[r²SCAN+rVV10] orthorhombic Sc2S3 [Fddd]: incompressibility = 64 GPa
[r²SCAN+rVV10] tetragonal Ta3Pd2 [I4/mmm]: incompressibility = 220 GPa
[r²SCAN] Ag2GeSeS2 [Cmc21]: incompressibility = 55 GPa
[r²SCAN] antiperovskite Ca3PbO [Pm-3m]: incompressibility = 58 GPa
[r²SCAN] trigonal NaZr2AsTe2 [P-3m1]: incompressibility = 56 GPa
[r²SCAN] Ta2Sb4O11 [P-1]: incompressibility = 57 GPa
[r²SCAN] YNi3Si2 [Imma]: incompressibility = 162 GPa
[r²SCAN+rVV10] hexagonal Pd2BiTe [P-6m2]: incompressibility = 109 GPa
[r²SCAN] orthorhombic NbRhGe [Pnma]: incompressibility = 221 GPa
[r²SCAN] Heusler Co2TiSn [Fm-3m]: incompressibility = 172 GPa
[r²SCAN] rhombohedral SnSb3 [R-3m]: incompressibility = 32 GPa
[r²SCAN] orthorhombic K5NbO5 [Pbcm]: incompressibility = 34 GPa